DFT results

[PBEsol] Ag at the (11-22)[1-100] symmetric tilt boundary in hexagonal close-packed Ru, number of solute atoms per unit GB area = 1.06 nm⁻² (remark: the same calculation in r2SCAN missed its lab check): most negative segregation energy among the sites, from the most stable site in bulk Ru (negative = attractive) = -0.45 eV